{"compound": "C12H6N2S4", "space_group": "P21/c", "method": "r2SCAN+rVV10", "ΔEf [eV/atom]": 0.13}
{"compound": "orthorhombic La3Pd2Ag3", "space_group": "Cmcm", "method": "r²SCAN", "ΔEf [eV/atom]": -0.53}
{"compound": "hexagonal YRuB", "space_group": "P-6m2", "method": "r²SCAN", "ΔEf [eV/atom]": -0.49}
{"compound": "BaCN2", "space_group": "P3121", "method": "r²SCAN", "ΔEf [eV/atom]": -0.92, "observed": "BaCN2 (phase not stated): formation enthalpy = -63.6 kcal/mol (298 K)"}
{"compound": "monoclinic NaTl2GaI4", "space_group": "P2/m", "method": "r2SCAN+rVV10", "ΔEf [eV/atom]": -0.78}
{"compound": "V2Co3Ga", "space_group": "Cmmm", "method": "r²SCAN", "ΔEf [eV/atom]": -0.20}
{"compound": "monoclinic Al2AmCl8", "space_group": "P2/c", "method": "r2SCAN+rVV10", "ΔEf [eV/atom]": -2.06}
{"compound": "Zn8Ga", "space_group": "I4/mmm", "method": "r²SCAN", "ΔEf [eV/atom]": 0.04}